Computed values

formula	case	theory	remark	NQCC C_Q for ¹⁷O [MHz]
underdense amorphous InGaZnO4 of density 4.75 g/cm³	O atom (bonded to 2 In and 1 Zn at 1.92 to 2.18 Å), defect-free, melt-quenched sample 6	HSE06 on r2SCAN geometries	such values missed their lab check; a learned potential made the glass	4.20